Computed values

Calculations on Zn5S4Se (R3m) (at 6 GPa) with PBE+D4 yield a hole mass (harmonic mean over directions) of 0.404 m_e. With DFT (PBEsol), we obtain for nickel monoaluminide (R-3m) a density of states within about 0.2 eV of the Fermi level of 0.409 states/eV per atom and a mean Fermi velocity of 6.241 10⁵ m/s. Calculations on Sn3GeS4 (Cm) with DFT (LDA) yield a volume of 22.6 Å³ per atom. Calculations on Sr2SeSO2 (Cc) (+3% biaxial (001) strain at constant perpendicular cell length) with DFT (PBEsol) yield a mean distance to the nearest neighbour of 2.035 Å, a shortest distance from S to its first shell of neighbours of 1.712 Å and a longest distance from S to its first shell of neighbours of 1.715 Å. Calculations on GeSi5 (Cm) with PBE0@PBE yield a theoretical band gap of 1.54 eV. With DFT (PBEsol), we obtain for Hf4Sn2SiGeO16 (P-4m2) (uniaxial strain ∥ [110]: +1.6%, transverse dimensions constant) an energy relative to the unstrained cell of 2.202 meV/atom and a uniaxial stress, positive in tension of 3.935 GPa. Calculations on antifluorite dilithium sulfide with WC yield a theoretical smallest direct gap of 4.084 eV. Calculations on Na4SeSO8 (F222) (-3.6% [100] uniaxial strain) with DFT (PBEsol) yield an energy relative to the unstrained cell of 3.516 meV/atom and a uniaxial stress, positive in tension of -2.377 GPa. With DFT (r2SCAN), we obtain for Zr6CN3 (R3) (+2.25% [0001] uniaxial strain) a mean transverse strain of -0.521 %. With GW (G0W0@PBE), we obtain for CuAu-ordered GaAlN2 a theoretical band gap of 4.31 eV. Calculations on Zn2SSe (P3m1) with PET-MAD-S 1.6 (machine-learned potential) yield a volume of 21.2 Å³ per atom. With MACE-MPA-0 (machine-learned potential), we obtain for La2YLuO6 (P3m1) (+0.5% [0001] uniaxial strain) an energy relative to the unstrained cell of 0.122 meV/atom and a uniaxial stress, positive in tension of 0.525 GPa.